Calculated properties

crystal	method	result
O2 on an initially clean potassium (110) face	HSE06 (our DFT code, cutoff ev: 320)	O2 dissociation barrier 0.00 eV; O2 dissociative adsorption energy -5.17 eV
Se for Si in plane 2 (site 2, with 4 Si as neighbours) at a contact of amorphous Ti0.50Si0.50 on Si, sample 10	PET-MAD (a learned potential, unrelaxed)	segregation energy from the bulk -0.491 eV
oxygen on a monolayer of Ir on Mo(110)	PET-MAD (a learned potential)	O adsorption energy at 1/4 ML -2.64 eV; O adsorption energy from 1/4 to 1/2 ML -2.22 eV; O adsorption energy from 1/2 to 1 ML -1.66 eV; upright O vibration at 1/4 ML 381 cm⁻¹
Σ17(410) copper grain boundary with sulfur replacing the host atoms at the roomy site and the tight site	LDA (SIESTA, on a learned potential's structure, single-ζ)	specific resistance 0.9131 fΩ m²
O on Re(0001)	r2SCAN (VASP, four layers)	O adsorption energy at 1/4 ML -3.72 eV; O adsorption energy from 1/4 to 1/2 ML -3.58 eV; O adsorption energy from 1/2 to 1 ML -3.14 eV; change in work function at 1/4 ML 0.11 eV; upright O vibration at 1/4 ML 552 cm⁻¹
a Σ7(123) grain boundary in Mo with C in hole 3	r2SCAN (VASP, on a learned potential's structure, mesh ang: 32)	segregation energy per defect -1.54 eV; boundary energy 0.744 J/m²
a Σ5(210) grain boundary in Cu	r2SCAN (our DFT code, on a learned potential's structure, mesh ang: 48)	boundary energy 0.999 J/m²
gallium dopant replacing germanium at site 3 of atomic plane 3 (coordinated by 2 Ge and 2 Si) at the interface between Si0.5Ge0.5 and amorphous Ti0.50(Si,Ge)0.50, sample 10	r2SCAN (VASP, relaxed)	segregation energy from the bulk -0.374 eV; shift of the electron barrier 0.346 eV; volume added by the dopant -3.86 Å³
a (10-13) grain boundary in Ru with C in hole 1	r2SCAN (VASP, on a learned potential's structure, coarse mesh, grain ang: 15, relaxed ang: 10)	segregation energy per defect -1.07 eV
oxygen adlayer on an Ir(111) slab strained by -4.8%	the mean of r2SCAN and BEEF-vdW	O adsorption energy at 1/4 ML -1.34 eV; O adsorption energy from 1/4 to 1/2 ML -0.975 eV; change in work function at 1/4 ML 0.40 eV; upright O vibration at 1/4 ML 528 cm⁻¹; energy of swapping the top two layers under oxygen 0.00 eV/atom
Ge diffusion along Si⁴⁺–O–Si⁴⁺ in a-SiO2 (model A, crossing 5, ∠Si–O–Si = 125°)	PET-MAD (a learned potential)	energy change in the hop 0.305 eV; migration barrier 1.31 eV
Ga for Si in plane 3 (site 1, with 4 Si as neighbours) at a contact of amorphous Ti0.50Si0.50 on Si, sample 11	HSE06 + spin-orbit coupling	segregation energy from the bulk -0.868 eV; shift of the electron barrier 0.254 eV